Ir, biaxially strained by -1.5% in the (001) plane | r2SCAN | phonon-limited resistivity at 300 K: 4.3 μΩ cm; vs measured: unstrained Ir (Fm-3m): resistivity 4.71 μΩ cm (wrought metal)
L11 CuPt, biaxially strained by +1% in the (0001) plane | PBEsol | phonon-limited resistivity at 300 K: 3.4 μΩ cm